Compound & Symmetry & Method & Result \\
\hline
KNaNi2F6 & R32 & r²SCAN+rVV10 & maximum magnetic moment on an individual atom 1.68 Bohr magnetons; magnetization 0.00 T; energy of the lowest non-ferromagnetic order relative to the ferromagnetic state -98 meV per magnetic atom \\
sodium aluminum antimonide (Na$_3$Al$_3$Sb$_4$) & I$\bar{4}$3d, #220 & r²SCAN+rVV10 & mass density 4.21 g/cc; E$_{hull}$ (compound itself excluded from the hull) 141 meV atom⁻¹; atomisation energy per atom 2.83 eV atom⁻¹ \\
TlNb2O4N & P21/m & r²SCAN+rVV10 & cell volume per atom 16 A^3/atom \\
platinum chromium oxide (Pt$_2$CrO$_6$) & P2$_1$/c, #14 & r²SCAN+U & maximum magnetic moment on an individual atom 2.08 Bohr magnetons; magnetization 0.25 T; magnitude of the spin polarization at the Fermi level 99 %; energy of the lowest non-ferromagnetic order relative to the ferromagnetic state 10 meV per magnetic atom \\